Calculated properties

compound, system, functional, intrinsic atomic orbital partial charge on titanium [e], fluorine ligand partial charge from intrinsic atomic orbital analysis [e], mean IAO fragment charge per aquo ligand [e], mean partial charge per coordinated hydroxide in the intrinsic atomic orbital basis [e], q_IAO(most positive H) [e], spin population ρs(Ti)
[TiF(OH)2(H2O)3]⁰(aq), "oct., spin mult. 2", ωB97M-V/SMD//B3LYP-D4 with no outer waters, 1.38, -0.64, 0.14, -0.57, 0.435, 0.98